Q: What does r²SCAN give for the (010) face of Ag3 Al5 Ba1 [No. 63]?
A: The work function is 3.8 eV.

Q: What does r²SCAN give for the (10-1) surface of Zr5NbC6 [C2/m]?
A: The work function is 3.7 eV.

Q: What does r²SCAN give for the (310) face of C2 V5 [No. 15]?
A: The work function is 4.0 eV.

Task: estimate the GGA-PBEsol result for the (101) face of Ge3 Mo5 [No. 140].
Answer: work function 4.5 eV

Q: What does r²SCAN give for the (0001) surface of Ni3InGe2 [P6/mmm] (no spin)?
A: The work function is 4.8 eV.

Task: estimate the r²SCAN result for the (221) surface of Zr2N [P42/mnm].
Answer: work function 3.1 eV

Q: What does r²SCAN+rVV10 give for the (110) surface of Y3NbO [Pm-3m]?
A: The work function is 3.0 eV.

Q: What does r²SCAN+rVV10 give for the (112) face of In3 Sb1 Se2 [No. 139]?
A: The work function is 4.3 eV.

Q: What does r²SCAN give for the (10-1) face of Hf5 Mg1 N6 [No. 12]?
A: The work function is 1.8 eV.

Task: estimate the r²SCAN result for the (010) face of As1 S4 Th5 [No. 71].
Answer: work function 2.3 eV

Q: What does r²SCAN give for the (121) face of Cu4 Ge4 Sc3 [No. 71]?
A: The work function is 4.3 eV.

Task: estimate the r²SCAN result for the (311) face of cubic Laves phase HfMo2.
Answer: work function 3.9 eV